Simulation summary

According to DFT (r2SCAN), Sn$_{2}$ZnBa$_{8}$ in C2/m, #12 has a magnetic moment per atom of 0.00 Bohr magnetons per atom.

At the DFT (r2SCAN) level, Ga$_{4}$RhHf in Cmcm, #63 shows a lightness (L*) of 81, a CIE 1976 a* coordinate of -1, a yellowness (b*) of 3 and a CIELAB chroma of 3.

According to r2SCAN+rVV10, 2H-vanadium ditelluride has a vanadium 3d occupation number per atom of 3.9, a centroid of the occupied V 3d PDOS (E$_{F}$ = 0) of -1.79 eV, a tellurium 5s occupation number per atom of 1.9, a centroid of the occupied Te 5s PDOS (E$_{F}$ = 0) of -11.28 eV, a tellurium 5p occupation number per atom of 4.3 and a centroid of the occupied Te 5p PDOS (E$_{F}$ = 0) of -2.94 eV.

At the DFT (r2SCAN) level, In$_{3}$PdSc$_{3}$Ge$_{2}$ in P$\bar{6}$2m, #189 shows an electric field gradient (EFG) V$_{zz}$ at germanium nuclei of -8.45 ×10²¹ V/m², an EFG asymmetry parameter η at the Ge site of 0.00, an unsigned quadrupole coupling constant (QCC) of Ge of 40.0 MHz and a Ge NQR frequency ν$_{NQR}$ (highest line) of 6.67 MHz.

At the DFT (r2SCAN) level, Y$_{3}$Sr in P$\bar{6}$m2, #187 shows an interband contribution to ε$_{2}$ at 0.5 eV of 34, an interband contribution to ε$_{2}$ at 0.75 eV of 33, an interband contribution to ε$_{2}$ at 1 eV of 23, an interband contribution to ε$_{2}$ at 1.25 eV of 23, an interband contribution to ε$_{2}$ at 1.5 eV of 21 and an interband contribution to ε$_{2}$ at 2 eV of 18.

According to DFT (r2SCAN), PdYSrSe$_{3}$ in Cmcm, #63 has an absorption cross section per unit volume of a small sphere in water from 400 to 700 nm of 5.3 μm²/μm³ and an absorption cross section per unit volume of a small sphere in water from 700 to 1350 nm of 8.9 μm²/μm³.

According to DFT (r2SCAN), Cu$_{5}$Ge$_{2}$ in R$\bar{3}$m, #166 has a copper 3d occupation number per atom of 9.7, a centroid of the occupied Cu 3d PDOS (E$_{F}$ = 0) of -3.44 eV, a germanium 4s occupation number per atom of 1.6, a centroid of the occupied Ge 4s PDOS (E$_{F}$ = 0) of -9.39 eV, a germanium 4p occupation number per atom of 3.5 and a centroid of the occupied Ge 4p PDOS (E$_{F}$ = 0) of -4.03 eV.

According to DFT (r2SCAN), RhRuMoW in Pmmm, #47 has a bulk modulus B of 307 GPa.

At the DFT (r2SCAN) level, K2ZnGeF6 in R-3 shows an energy above the convex hull of 151 meV atom⁻¹, a cohesion energy of 3.85 eV/atom and a theoretical density of 3.69 g/cm³.

According to DFT (r2SCAN), CoSr$_{3}$ON$_{2}$ in P4/mmm, #123 has an unsigned quadrupole coupling constant (QCC) of O of 0.887 MHz, an O NQR frequency ν$_{NQR}$ (highest line) of 0.266 MHz, an electric field gradient (EFG) V$_{zz}$ at nitrogen nuclei of -1.90 ×10²¹ V/m², an EFG asymmetry parameter η at the N site of 0.04, an unsigned quadrupole coupling constant (QCC) of N of 0.937 MHz and a N NQR frequency ν$_{NQR}$ (highest line) of 0.711 MHz.

At the DFT (r2SCAN) level, lead germanate (Pb$_{5}$Ge$_{3}$O$_{11}$) in P$\bar{6}$, #174 shows a DOS effective mass m$_{d}$* of the conduction band of 7.4 mₑ, a conduction band effective density of states N$_{c}$ at room temperature of 5.1e+20 per cm³, a CB1–CB2 separation of 0.20 eV, an effective mass of a hole (m*$_{h}$) of 14 mₑ, a density of states effective mass of holes of 5.7 mₑ and an effective valence band density of states (300 K) of 3.5e+20 per cm³.

At the DFT (r2SCAN) level, ZnRuNiMn in P4mm, #99 shows a magnetic moment per atom of 0.86 Bohr magnetons per atom.